Compound	Symmetry	Method	ΔE_f [eV atom⁻¹]
rhombohedral In₂O₆Zn₃	R3m, #160	SevenNet-l3i5 (machine-learned potential)	-1.44